First-principles data

[HSE06] Sc6ZnGeN8 (No. 111): a-axis lattice constant = 4.804 Å, length of lattice vector c = 9.488 Å
[r2SCAN+rVV10] Co3Ru3Ge2Si (No. 189): formation energy from the elements = -0.12 eV atom⁻¹
[HSE06] Li2O (P42/mnm), (001) surface, 9.2 Å film: surface energy per unit area = 1.23 J/m^2
[GAM] NaIrS2 (No. 166), neutral vacancy on the Na sublattice, 28-atom cell, from the pure elements: defect formation enthalpy ΔH_f = 1.34 eV
[r²SCAN] (001) UB12 surface (No. 225), 11.1 Å film: average nearest-neighbor distance = 1.752 Å, height difference between the highest and lowest nuclei in the film = 9.558 Å, minimum atomic pair distance r_min = 1.619 Å
[LDA] Ca5Au4In (P4/mmm): density of states within about 0.4 eV of the Fermi energy = 0.569 states/eV per atom
[PBEsol] Ta4TiTl3 (No. 65): density of states within about 0.4 eV of the Fermi energy = 0.732 states/eV per atom
[HSE06+D3(BJ)] MoVS3Se (No. 6): computed energy gap = 0.00 eV